Computed values

Within PBEsol on rescaled r²SCAN geometries, (111) cleavage with F occupying interstitial sites on the fracture plane in silicon (Si) (space group #227) (1.95 F per nm² or 1 per 4 primitive cells of the plane, neutral cell, cut between atomic planes 2.36 Å apart) (remark: not checked against measurements) is found to have a change in the work of rigid separation from the pure host value, per fluorine atom of -2.55 eV, a maximum traction under rigid separation (estimated at the r2SCAN peak-traction opening) of 16.9 GPa and a relative change in maximum cleavage stress with respect to the pristine crystal, estimated at the separation where the r²SCAN traction peaks of -20.8 %.

(111) cleavage with F occupying interstitial sites on the fracture plane in aluminum (Al) (space group #225) (3.63 F per nm² or 1 per 4 primitive cells of the plane, neutral cell, cut between atomic planes 2.30 Å apart) was studied in r2SCAN meta-GGA (remark: not checked against measurements), where its change in the work of rigid separation from the pure host value, per fluorine atom equals -1.58 eV, its critical cleavage stress σ_c for rigid separation equals 5.48 GPa and its peak traction change Δσ_max/σ_max,0 relative to the pure crystal equals -59.7 %.